hexagonal BMg3N3 (11-20) was studied in r²SCAN, where its surface energy equals 1.2 J/m2. GeO4Sn (331) [Cmmm, orthorhombic] was studied in r²SCAN, where its surface energy equals 1.4 J/m2. LaMoO4 (110) [P2_1/c, monoclinic] was studied in r2SCAN+rVV10 (remark: perhaps lowered by a distortion), where its surface energy equals 1.0 J/m2. Co6DyFe5Ti (013) [Imm2, orthorhombic] was studied in r²SCAN, where its surface energy equals 2.3 J/m2. Mg3O8V2 (120) [Cmce, orthorhombic] was studied in r²SCAN, where its surface energy equals 1.1 J/m2. CaGa3LaOS6 (010) [P2_1, monoclinic] was studied in r2SCAN+rVV10 (remark: may be polar), where its surface energy equals 0.9 J/m2. Ga2Mg2S4Se (0001) [P-3m1, trigonal] was studied in r2SCAN+rVV10, where its surface energy equals 0.1 J/m2. Within r²SCAN, Nb4Ru (001) [C2/m, monoclinic] is found to have a surface energy of 2.6 J/m2. The (112) surface of MgBe2N2 [I4/mcm] was studied in r2SCAN+rVV10 (remark: perhaps lowered by a distortion), where its surface energy equals 0.9 J/m2. Within r²SCAN, the (11-4) surface of ScHf6N [C2/c] is found to have a surface energy of 2.0 J/m2. Ba2NbO6Tl (31-2) [C2/m, monoclinic] was studied in r²SCAN, where its surface energy equals 1.0 J/m2. Within r²SCAN, the (010) surface of CaCu2SiTeSe3 [Cm] is found to have a surface energy of 0.5 J/m2.